First-principles data

Within DFT (PBEsol), Zr$_{3}$Mn$_{8}$Si (P3m1, no. 156) (ferromagnetic) is found to have a cell volume per atom of 13 Å^3/atom.
Within DFT (PBEsol), wurtzite AlP (P6$_{3}$mc, no. 186) (+2.25% shear deformation between [11$\bar{2}$0] and [0001]) is found to have a calculated direct band gap of 2.301 eV. Experimentally, unstrained AlP (zincblende, F-43m) has a smallest direct gap of 3.62 eV (300 K, excitonic gap, photoluminescence).
RuPd$_{2}$Ni$_{3}$Si$_{3}$ (Amm2, no. 38) was studied in DFT (PBEsol), where its DOS within ~0.2 eV of E$_{F}$ equals 0.459 states/eV per atom.
Within DFT (PBEsol), a sheet of W3S4Se2 (remark: doubtful) is found to have an electron affinity of 3.4 eV.
Within PET-MAD-S 1.6 (machine-learned potential), TiPt$_{3}$Si$_{3}$Ge (Pm, no. 6) is found to have a formation energy of -0.6 eV atom⁻¹.
DyLaCr$_{10}$ (Immm, no. 71) was studied in DFT (PBE), where its unit-cell parameter a equals 5.568 Å, its cell length b equals 7.266 Å and its c equals 9.656 Å.
An isolated sheet of HfS$_{3}$ (in-plane ε$_{xx}$ = ε$_{yy}$ = +1.6%) was studied in DFT (PBE), where its ionization potential (IP) equals 6.2 eV.
Within PBE+D3(BJ), wurtzite AlAs (cell parameters taken from GaAs) is found to have an elastic modulus C$_{33}$ of 147.1 GPa, an elastic modulus C$_{44}$ of 32.25 GPa, a Poisson's ratio from the Hill-averaged bulk and shear moduli of 0.258, an aggregate compressional wave velocity V$_{P}$ of 5.769 km/s, a polycrystalline transverse sound velocity of 3.294 km/s and a θ$_{D}$ from the mean sound velocity of 382.8 K. In experiments on unstrained AlAs (F-43m), the longitudinal speed of sound is 5.7 km/s (approximate, derived from GaAs/AlAs superlattice line frequencies with elastic model, along growth axis, Raman folded acoustic phonons) and the Debye temperature is 416 K (single crystal). In experiments on unstrained AlAs (zincblende, F-43m), the Poisson's ratio is 0.3.
Within RPBE, zinc blende Sn$_{0.5}$Ge$_{0.5}$ (remark: doubtful) is found to have a DOS within ~0.2 eV of E$_{F}$ of 0.061 states/eV per atom.
Within MACE-MPA-0 (machine-learned potential), RhAuPb$_{4}$ (I422, no. 97) is found to have a formation energy of 0.0 eV atom⁻¹.
Ga6P3As2Sb (P3m1) was studied in rSCAN, where its formation energy equals -0.4 eV atom⁻¹.
FeSi-type RuSi (P213) was studied in DFT (PBEsol), where its frequency of the lowest Γ-point optical mode (negative values denote imaginary frequencies) equals 162.7 cm^-1.
Within SevenNet-l3i5 (machine-learned potential), In$_{3}$NAs$_{2}$ (Immm, no. 71) is found to have a cell volume per atom of 20 Å^3/atom.
Within DFT (r2SCAN), Sr2IrVO6 (I4/m) (+1% biaxial strain in the (110) plane) is found to have an E$_{strain}$ of 2.290 meV atom⁻¹ and a ⟨σ$_{∥}$⟩ (tension positive) of 3.298 GPa.
TaPbSe$_{2}$ (P$\bar{6}$m2, no. 187) (-1% strain applied along the [11$\bar{2}$0] axis) was studied in DFT (LDA), where its DOS within ~0.2 eV of E$_{F}$ equals 0.369 states/eV per atom, its ⟨v$_{F}$⟩ equals 5.073 10⁵ m/s and its uniaxial stress σ (positive in tension) equals -1.256 GPa.
CrMn$_{2}$GaN (Pmm2, no. 25) was studied in DFT (LDA), where its cell volume per atom equals 10 Å^3/atom.
Ga3AlAs4 (P3m1) was studied in DFT (PBEsol), where its cell volume per atom equals 23 Å^3/atom.
YScGaN$_{3}$ (P3m1, no. 156) was studied in DFT (PBE) (remark: without LO-TO splitting), where its highest phonon wavenumber at q = 0 (without LO–TO splitting) equals 599 cm^-1.
A sheet of HfS2 (+2% uniaxial strain along a shortest lattice vector) was studied in DFT (PBEsol), where its electron affinity equals 5.2 eV.
MoReS$_{2}$Te$_{2}$ (Imm2, no. 44) (+2.4% (001) biaxial strain) was studied in DFT (PBEsol), where its calculated bandgap energy equals 0.0 eV.
MgLa$_{3}$ (Pm$\bar{3}$m, no. 221) was studied in DFT (r2SCAN), where its formation energy equals 0.0 eV atom⁻¹.
Within WC, Nb$_{2}$O$_{5}$ (Pbam, no. 55) (-0.5% strain applied along the [010] axis) (remark: doubtful) is found to have an effective mass of electrons of 0.97 m_0. Measurements on Nb2O5 (α) find an electron mass of 4 m_e (oxygen-deficient, n-type, Seebeck effect).
ordered PdGe$_{0.5}$Si$_{0.5}$ (P2$_{1}$, no. 4) (+2.4% (001) biaxial strain) was studied in SCAN, where its calculated bandgap energy equals 0.0 eV.
MgAl2O4 spinel (Fd-3m) (-1.5% biaxial strain in the (001) plane, other dimensions held) was studied in DFT (PBEsol), where its static k value equals 8. Experiment gives unstrained MgAl2O4 (spinel, Fd-3m) a static permittivity of 8.2 (ceramic, at 1 kHz).
SnBiSbSe$_{4}$ (R3m, no. 160) (+1% strain applied along the [0001] axis) was studied in DFT (PBEsol), where its DOS within ~0.2 eV of E$_{F}$ equals 0.322 states/eV per atom, its E$_{strain}$ equals 0.280 meV atom⁻¹ and its uniaxial stress σ (positive in tension) equals 0.224 GPa.
K2Hg2BiSb (P-6m2) (at 3 GPa) was studied in DFT (PBEsol) (remark: doubtful), where its c equals 8.921 Å.
Rb$_{2}$PdBr$_{4}$ (P4/mmm, no. 123) was studied in PET-OMat-S (machine-learned potential), where its elastic modulus C$_{44}$ equals 4.66 GPa, its Poisson's ratio from the Hill-averaged bulk and shear moduli equals 0.251, its aggregate compressional wave velocity V$_{P}$ equals 2.108 km/s, its polycrystalline transverse sound velocity equals 1.216 km/s and its θ$_{D}$ from the mean sound velocity equals 117.7 K.
Within MACE-MPA-0 (machine-learned potential), YAl2BN4 (Cm) (at 6 GPa) is found to have a cell volume per atom of 10 Å^3/atom.
Within SevenNet-l3i5 (machine-learned potential), NbZr$_{3}$O$_{8}$ (Pmm2, no. 25) is found to have a formation energy of -3.0 eV atom⁻¹.
Within r2SCAN+D3(BJ), ordered MoS$_{0.5}$Se$_{1.5}$ (P$\bar{3}$m1, no. 164) is found to have a cell volume per atom of 20 Å^3/atom.
Within PET-OMAD-S (machine-learned potential), HgBiS$_{2}$ (P3m1, no. 156) is found to have an elastic modulus C$_{11}$ of 35.74 GPa, an elastic modulus C$_{12}$ of 27.05 GPa, an elastic modulus C$_{13}$ of 49.43 GPa, an elastic modulus C$_{33}$ of 133.9 GPa and an elastic modulus C$_{44}$ of -5.05 GPa.
PbLa$_{2}$ZrO$_{6}$ (R32, no. 155) was studied in DFT (PBEsol), where its formation energy equals -2.7 eV atom⁻¹.